1. monoclinic Yb2UTaO6 [C2/m]: r2SCAN+U shortest Ta–O bond length 2.02 Å, shortest U–O bond length 2.24 Å, shortest Yb–O bond length 2.33 Å
2. orthorhombic Mg14ZrSn [Amm2]: DFT-r2SCAN shortest Mg–Mg distance 3.06 Å, shortest Zr–Sn bond length 3.11 Å
3. hexagonal LaPtSb [P6_3/mmc]: r2SCAN+rVV10 shortest Pt–Sb bond length 2.65 Å, shortest La–Pt bond length 3.29 Å, shortest La–Sb bond length 3.31 Å
4. monoclinic C8H16CuF6N4O4V [P2/c]: r2SCAN+rVV10 shortest H–O bond length 0.97 Å, shortest H–C bond length 1.08 Å, shortest N–C bond length 1.34 Å, shortest H–F bond length 1.71 Å, shortest V–F bond length 1.83 Å, shortest N–Cu bond length 2.03 Å
5. orthorhombic La3Co2Ga9 [Immm]: DFT-r2SCAN shortest Co–Ga bond length 2.53 Å, shortest Ga–Ga distance 2.57 Å, shortest La–Co bond length 3.09 Å, shortest La–Ga bond length 3.12 Å
6. YPtSn2 [Cmcm]: DFT-r2SCAN shortest Pt–Sn bond length 2.56 Å, shortest Y–Pt bond length 3.36 Å
7. orthorhombic Sc3Mg2Hf2 [Cmmm]: DFT-r2SCAN shortest Hf–Hf distance 2.77 Å, shortest Mg–Mg distance 3.10 Å, shortest Sc–Hf bond length 3.12 Å, shortest Sc–Sc distance 3.13 Å
8. CsBaSb [P4/nmm]: r2SCAN+rVV10 shortest Ba–Sb bond length 3.47 Å, shortest Cs–Sb bond length 3.76 Å
9. tetragonal CsBa(O2)2 [I4_1/amd]: DFT-r2SCAN shortest O–O distance 1.38 Å, shortest Ba–O bond length 2.59 Å, shortest Cs–O bond length 3.03 Å
10. hexagonal ScTiSi [P-62m]: DFT-r2SCAN shortest Ti–Si bond length 2.58 Å, shortest Sc–Si bond length 2.84 Å
11. monoclinic RbPuBr5 [C2/c]: r2SCAN+rVV10 shortest Pu–Br bond length 2.69 Å, shortest Rb–Br bond length 3.41 Å
12. orthorhombic NbGe [P2_12_12_1]: DFT-r2SCAN shortest Nb–Ge bond length 2.58 Å, shortest Ge–Ge distance 2.63 Å
13. monoclinic Rb(NH3)2Br [C2/c]: r2SCAN+rVV10 shortest N–H bond length 1.02 Å, shortest H–Br bond length 2.59 Å, shortest Rb–N bond length 3.05 Å
14. SrRh3As2 [C2/m]: DFT-r2SCAN shortest Rh–As bond length 2.38 Å, shortest Sr–As bond length 3.08 Å
15. monoclinic Sc2Pt2Sn [C2/c]: DFT-r2SCAN shortest Pt–Pt distance 2.60 Å, shortest Pt–Sn bond length 2.72 Å, shortest Sc–Pt bond length 2.74 Å
16. orthorhombic Sc2ZrPt3 [Cmmm]: DFT-r2SCAN shortest Zr–Pt bond length 2.85 Å, shortest Sc–Pt bond length 2.86 Å
17. CuPdTe2 [C2/m]: DFT-r2SCAN shortest Cu–Te bond length 2.60 Å, shortest Pd–Te bond length 2.69 Å
18. monoclinic Cu6Ga2Al [C2/m]: DFT-r2SCAN shortest Cu–Ga bond length 2.48 Å, shortest Cu–Al bond length 2.55 Å
19. ScPtSi [P-6m2]: DFT-r2SCAN shortest Pt–Si bond length 2.45 Å, shortest Sc–Si bond length 2.80 Å, shortest Sc–Pt bond length 2.89 Å
20. DyCuSb2 [P4/nmm]: DFT-r2SCAN shortest Cu–Sb bond length 2.65 Å, shortest Sb–Sb distance 3.01 Å, shortest Dy–Sb bond length 3.15 Å
21. triclinic C36H20Fe4O12P2S2 [P-1]: r2SCAN+rVV10 shortest H–C bond length 1.08 Å, shortest C–O bond length 1.15 Å, shortest C–C distance 1.39 Å, shortest Fe–C bond length 1.75 Å, shortest C–P bond length 1.82 Å, shortest S–S distance 2.13 Å
22. monoclinic Ag3AuZn2 [C2/m]: DFT-r2SCAN shortest Zn–Zn distance 2.49 Å, shortest Au–Zn bond length 2.64 Å, shortest Ag–Zn bond length 2.70 Å, shortest Ag–Ag distance 2.78 Å
23. tetragonal Fr3Ca2I2Br5 [I4/mmm]: r2SCAN+rVV10 shortest Ca–Br bond length 2.84 Å, shortest Ca–I bond length 3.10 Å, shortest Fr–Br bond length 3.87 Å
24. La5AgSe8 [I-4]: r2SCAN+rVV10 shortest Ag–Se bond length 2.95 Å, shortest La–Se bond length 3.00 Å